Compound	Symmetry	System	Method	Remark	Result
orthorhombic V2WSi6	C222, #21	-	optB88-vdW	-	DOS within ~0.2 eV of EF 0.463 states/eV per atom
TaSnSe2	P-6m2	-0.75% uniaxial strain along [1-100]	DFT-HSE06	-	DOS within ~0.2 eV of EF 0.305 states/eV per atom; mean carrier speed at the Fermi energy 5.730 10⁵ m/s; E_strained − E_unstrained 0.592 meV/atom; axial stress under uniaxial loading (tensile positive) -1.077 GPa
hexagonal CuYIn	P6_3/mmc, #194	-	AM05	-	DOS within ~0.2 eV of EF 0.662 states/eV per atom
orthorhombic Ti5Te	Cmmm, #65	at 16 gigapascals	DFT-PBEsol	-	DOS within ~0.2 eV of EF 1.290 states/eV per atom
cubic ScMnCo4	F-43m, #216	using the YMnCo4 cell parameters	DFT-PBEsol	-	DOS within ~0.2 eV of EF 1.131 states/eV per atom; spin polarization ratio near the Fermi energy -73.95 %; maximum atom-resolved spin moment 3.626 Bohr magnetons
cubic PtAlGe	F-43m, #216	using the PtAlSn cell parameters	TPSS	-	DOS within ~0.2 eV of EF 0.366 states/eV per atom; mean carrier speed at the Fermi energy 8.514 10⁵ m/s
hexagonal Zr3PtAl3Si2	P-62m, #189	-	DFT-HSE06	-	DOS within ~0.2 eV of EF 0.553 states/eV per atom; Voigt–Reuss–Hill shear modulus 55.44 GPa; Young's modulus E in the Hill approximation 147.9 GPa; c11 189.8 GPa; c12 125.4 GPa; c13 118.5 GPa
tetragonal Cu4Sn	I4/m, #87	-	mBEEF	-	DOS within ~0.2 eV of EF 0.241 states/eV per atom
BaCu3Si	R3m	-	PBEsol+SOC	-	DOS within ~0.2 eV of EF 0.314 states/eV per atom
VTa2W3	P4/mmm	-	LDA (VWN)	-	DOS within ~0.2 eV of EF 0.788 states/eV per atom
L12 VPd3	-	+1.5% axial strain in the [111] direction	WC	not the ground state	DOS within ~0.2 eV of EF 1.213 states/eV per atom; mean carrier speed at the Fermi energy 2.158 10⁵ m/s; spin polarization ratio near the Fermi energy 87.77 %; maximum atom-resolved spin moment 1.318 Bohr magnetons
tetragonal Sn3Ge2C	I-4m2, #119	-	DFT-PBEsol	-	DOS within ~0.2 eV of EF 0.167 states/eV per atom
α-ThSi2-type LaGe2	I41/amd	-	DFT (LDA)	-	DOS within ~0.2 eV of EF 0.339 states/eV per atom
orthorhombic RuPt5	Cmmm, #65	-	DFT (LDA)	-	DOS within ~0.2 eV of EF 1.581 states/eV per atom
hexagonal Ca2PdAgP2	P-6m2, #187	using the Ca2PdCuP2 cell parameters	DFT-PBEsol	-	DOS within ~0.2 eV of EF 0.174 states/eV per atom; Drude ħω_p (rms average over x, y and z) 4.209 eV; ωp (basal plane) 5.152 eV; bare c-axis plasma frequency ωp,c 0.219 eV; (ρλ)_avg over directions 24.32 10⁻¹⁶ Ω m²; in-plane ρ0 × λ (⊥ c) 16.23 10⁻¹⁶ Ω m²
Mo3S2Se2Te2	P3m1	-	vdW-DF-cx	-	DOS within ~0.2 eV of EF 0.389 states/eV per atom
Hf2TiSSe5	Cm	at 6 GPa	r²SCAN+D3(BJ)-ATM	-	DOS within ~0.2 eV of EF 0.107 states/eV per atom
cubic Hf3Bi	Pm-3n, #223	-	WC	-	DOS within ~0.2 eV of EF 1.236 states/eV per atom
tetragonal CGe3	P-4m2, #115	-	DFT-r2SCAN	-	DOS within ~0.2 eV of EF 0.059 states/eV per atom
cubic ScZr3N4	Pm-3m, #221	-	DFT-r2SCAN	-	DOS within ~0.2 eV of EF 0.284 states/eV per atom
orthorhombic indium antimony telluride (In3SbTe2)	Immm, #71	-	DFT-PBEsol	-	DOS within ~0.2 eV of EF 0.297 states/eV per atom
hexagonal TiTaInC	P-6m2, #187	-	DFT-HSE06	-	DOS within ~0.2 eV of EF 0.260 states/eV per atom
CaCoPH	R-3m	-	AM05	-	DOS within ~0.2 eV of EF 0.738 states/eV per atom
tetragonal La4SnSe3	I4/mmm, #139	+0.8% axial strain in the [100] direction	DFT-HSE06	-	DOS within ~0.2 eV of EF 0.347 states/eV per atom; E_strained − E_unstrained 0.875 meV/atom; axial stress under uniaxial loading (tensile positive) 1.161 GPa
orthorhombic Sc3InO	Pmmm, #47	-	DFT-PBEsol	-	DOS within ~0.2 eV of EF 0.585 states/eV per atom; Voigt–Reuss–Hill shear modulus 51.57 GPa; Young's modulus E in the Hill approximation 131.2 GPa; Drude ħω_p (rms average over x, y and z) 3.258 eV; (ρλ)_avg over directions 16.93 10⁻¹⁶ Ω m²; Poisson's ratio (Hill) 0.272
Ti2CuAg3	P-6m2	-	optB88-vdW	-	DOS within ~0.2 eV of EF 0.825 states/eV per atom
Sc2Ti4C3	C2/m	-	WC	-	DOS within ~0.2 eV of EF 0.689 states/eV per atom
tetragonal AgRu2	I4/mcm, #140	-	DFT-PBEsol	-	DOS within ~0.2 eV of EF 1.228 states/eV per atom; Drude ħω_p (rms average over x, y and z) 3.359 eV; ωp (basal plane) 3.300 eV; bare c-axis plasma frequency ωp,c 3.473 eV; (ρλ)_avg over directions 10.96 10⁻¹⁶ Ω m²; in-plane ρ0 × λ (⊥ c) 10.75 10⁻¹⁶ Ω m²
Pb2NbO4	I4/mmm	-	DFT-r2SCAN	-	DOS within ~0.2 eV of EF 0.401 states/eV per atom
cubic KBaV2O6	Fm-3m, #225	-	DFT (LDA)	-	DOS within ~0.2 eV of EF 0.219 states/eV per atom
tetragonal ZrHf2Ru3	P4/mmm, #123	-	HSE12s	-	DOS within ~0.2 eV of EF 0.172 states/eV per atom
LaPdIn2Si	Imm2	-	optB86b-vdW	-	DOS within ~0.2 eV of EF 0.267 states/eV per atom